First-principles data

HSE06 run on interstitial H in amorphous In-Zn oxide (In:Zn = 1:2), mean over sites, Fermi level at the conduction band minimum, against ½H2 (remark: a learned potential made the glass; not checked against measurements; some of its traps are shallow in r2SCAN, and may ionise in a larger cell) finished: formation energy in charge state -1 = 0.89 eV, formation energy of the defect with charge -1 (non-hydride configurations excluded at charge -1) = 1.26 eV
optB88-vdW//rev-vdW-DF2 run on cyclo[C(C(CH3)2)CHCHC(CH2)CHCH](ads) → cyclo[C(C(CH2)(CH3))CHCHC(CH2)CHCH](ads) + H(ads) on Ru(0001) (remark: the same calculation in rev-vdW-DF2 missed its lab check) finished: transition-state energy relative to the adsorbed reactant = 0.57 eV, Ea,app (from the gas-phase reactant) = -3.55 eV